First-principles data

Q: What does r2SCAN give for Ni$_{2}$PtCu$_{2}$Ga$_{2}$ (C2/m, No. 12)?
A: The minimum nickel–gallium bond distance d$_{min}$ is 2.44 Å, the minimum copper–gallium bond distance d$_{min}$ is 2.49 Å and the minimum platinum–gallium bond distance d$_{min}$ is 2.65 Å.

Task: estimate the r2SCAN result for Tm5Tl3 (P63/mcm).
Answer: minimum thulium–thallium bond distance d$_{min}$ 3.09 Å

Task: estimate the r2SCAN result for UAu$_{2}$Si$_{2}$ (I4/mmm, No. 139).
Answer: closest Si–Si contact distance 2.32 Å, minimum gold–silicon bond distance d$_{min}$ 2.56 Å and minimum uranium–silicon bond distance d$_{min}$ 3.22 Å

Task: estimate the r2SCAN result for Sr$_{2}$Ag$_{2}$IrO$_{6}$ (C2/m, No. 12).
Answer: minimum iridium–oxygen bond distance d$_{min}$ 1.89 Å, minimum silver–oxygen bond distance d$_{min}$ 2.07 Å and minimum strontium–oxygen bond distance d$_{min}$ 2.49 Å